{"formula": "Ta-Mo-Ni-Al compound TaMoNiAl", "sg": "F4̄3m", "xc": "GGA-PBEsol", "D(E) averaged from about 0.2 eV below to about 0.2 eV above EF [states/eV per atom]": 0.499, "mean Fermi speed [10⁵ m/s]": 2.408, "VRH shear modulus G [GPa]": 71.85, "Hill-averaged Young's modulus [GPa]": 192.4, "c11 [GPa]": 289.8, "c12 [GPa]": 153.9}
{"formula": "UAuSb₂ (uranium gold antimonide)", "sg": "P4/nmm", "xc": "HISS", "remark": "not the ground state", "D(E) averaged from about 0.2 eV below to about 0.2 eV above EF [states/eV per atom]": 0.364, "spin polarization near EF [%]": 27.08, "largest atomic spin magnetic moment [μ_B]": 2.111}
{"formula": "Ni-Cu-Al compound NiCu₂Al₄", "sg": "Cmmm", "xc": "BEEF-vdW", "D(E) averaged from about 0.2 eV below to about 0.2 eV above EF [states/eV per atom]": 0.200, "VRH shear modulus G [GPa]": 72.11, "Hill-averaged Young's modulus [GPa]": 179.3, "polycrystalline Poisson's ratio ν (Hill average)": 0.243, "vL (polycrystal) [km/s]": 6.576, "polycrystalline shear wave velocity [km/s]": 3.829}
{"formula": "MgCdPt₃Si (magnesium cadmium platinum silicide)", "sg": "R3m", "xc": "optB86b-vdW", "D(E) averaged from about 0.2 eV below to about 0.2 eV above EF [states/eV per atom]": 0.212}
{"formula": "Mg2Sc6O", "sg": "Fm-3m", "case": "at 6 GPa", "xc": "r²SCAN", "D(E) averaged from about 0.2 eV below to about 0.2 eV above EF [states/eV per atom]": 0.873}
{"formula": "Co₃Si (cobalt silicide)", "sg": "P6₃/mmc", "xc": "AM05", "D(E) averaged from about 0.2 eV below to about 0.2 eV above EF [states/eV per atom]": 1.090}
{"formula": "Zr-Fe-Zn compound Zr₅FeZn₄", "sg": "P4/mmm", "xc": "LDA", "D(E) averaged from about 0.2 eV below to about 0.2 eV above EF [states/eV per atom]": 0.495, "spin polarization near EF [%]": 10.87, "VRH shear modulus G [GPa]": 24.89, "Hill-averaged Young's modulus [GPa]": 70.31, "c11 [GPa]": 180.2, "c12 [GPa]": 112.1}
{"formula": "Sc₅Sb₄Se", "sg": "I4/m", "xc": "LDA", "D(E) averaged from about 0.2 eV below to about 0.2 eV above EF [states/eV per atom]": 0.295}
{"formula": "CdAsI", "sg": "P2₁/m", "case": "+1.5% biaxial strain in the (001) plane", "xc": "r2SCAN+D3(BJ)", "D(E) averaged from about 0.2 eV below to about 0.2 eV above EF [states/eV per atom]": 0.188, "elastic strain energy [meV/atom]": 2.100, "mean in-plane stress σ∥ (positive = tensile) [GPa]": 0.644}
{"formula": "Ni₇Si (nickel silicide)", "sg": "Fm3̄m", "xc": "GGA-PBEsol", "D(E) averaged from about 0.2 eV below to about 0.2 eV above EF [states/eV per atom]": 1.267, "spin polarization near EF [%]": -63.68, "largest atomic spin magnetic moment [μ_B]": 0.595, "VRH shear modulus G [GPa]": 98.82, "Hill-averaged Young's modulus [GPa]": 259.8, "c11 [GPa]": 313.7}
{"formula": "rutile vanadium(IV) oxide", "sg": "P4₂/mnm", "case": "+1.5% shear strain between [110] and [001]", "xc": "r²SCAN", "D(E) averaged from about 0.2 eV below to about 0.2 eV above EF [states/eV per atom]": 0.459, "spin polarization near EF [%]": 100, "largest atomic spin magnetic moment [μ_B]": 1.119, "elastic strain energy [meV/atom]": 0.897, "shear stress component [GPa]": 1.950}
{"formula": "Ta-Sn compound TaSn₂", "sg": "P6₄22", "xc": "r²SCAN", "D(E) averaged from about 0.2 eV below to about 0.2 eV above EF [states/eV per atom]": 0.479}